DFT (PBEsol) run on RuRh3In4 in Im-3m finished: resistivity of a square wire of width 8 nm at 300 K = 44.0 μΩ·cm
DFT (PBEsol) run on orthorhombic CsIn₂SbAs in #59 finished: resistivity of a square wire of width 8 nm at 300 K = 34.8 μΩ·cm